Simulation summary

r2SCAN+rVV10 with HSE06 band edges run on R3̄m CdCN₂(112̄0) with a P6₃mc GaN(112̄0) overlayer, fit 3 finished: valence offset (film less substrate) = -0.392 eV, conduction offset (film less substrate) = -0.790 eV
r2SCAN+rVV10 run on F-43m ZnS(110) on I-42d CuAlS2(110), fit 3 finished: work of separation = 0.296 J/m², shortest distance across = 2.34 Å, interface dipole = -0.361 eV
r2SCAN+rVV10 with HSE06 band edges run on Fm-3m PbF2(110) on P21/c Ca3WO6(10-1) finished: valence offset (film less substrate) = -0.664 eV, conduction offset (film less substrate) = 0.145 eV
a learned potential, on a structure that it relaxed and DFT didn't run on D022 tantalum trialuminide, partner: Mg(0001), face: (0 0 1) finished: work of adhesion to Mg(0001) by a learned potential, on a structure that it relaxed and DFT didn't = 2.24 J/m², wetting ratio with Mg(0001) by a learned potential, on a structure that it relaxed and DFT didn't = 1.73
r2SCAN+rVV10 run on P6₃mc InN(0001)A covered by P2₁/m V₂O₅(001) finished: work of separation = 1.46 J/m², shortest distance across = 1.39 Å
r2SCAN+rVV10 run on Fm-3m HfO2(111) on R-3 Ba2BiSbO6(0001) finished: work of separation = 0.297 J/m², shortest distance across = 2.96 Å, interface dipole = 0.0628 eV
r2SCAN+rVV10 run on Fd-3m Si(111) on P41212 SiO2(101) finished: shortest distance across = 1.65 Å, interface dipole = -2.19 eV
HSE06 with spin–orbit coupling run on In₀.₆₂₅Al₀.₁₈₇₅Ga₀.₁₈₇₅As/InP, (001) orientation, at the in-plane lattice constant of InP finished: electron barrier from the first layer into the second = 0.169 eV, hole barrier from the first layer into the second = 0.359 eV, theoretical first layer's gap = 0.856 eV, theoretical second layer's gap = 1.38 eV
r2SCAN+rVV10 with HSE06 band edges run on P4₂/nmc ZrO₂(100) with a F4̄3m YNiSb(110) overlayer finished: valence offset (film less substrate) = 4.05 eV, conduction offset (film less substrate) = -1.25 eV
r2SCAN+rVV10 run on Fm-3m TaN(100) on Cmc21 Si2N2O(010) finished: shortest distance across = 1.75 Å, interface dipole = -2.43 eV
a dielectric-dependent hybrid with spin–orbit coupling run on β-In₀.₂₅Ga₁.₇₅O₃/β-Al₀.₇₅Ga₁.₂₅O₃, (010) orientation, at the in-plane lattice constant of β-Ga₂O₃ finished: electron barrier from the first layer into the second = 1.01 eV, theoretical first layer's gap = 4.85 eV, theoretical second layer's gap = 5.78 eV
r2SCAN+rVV10 with HSE06 band edges run on P21/c LaVO4(010) on Pnma Sr2Sn(001) finished: valence offset (film less substrate) = -4.55 eV, conduction offset (film less substrate) = 0.0374 eV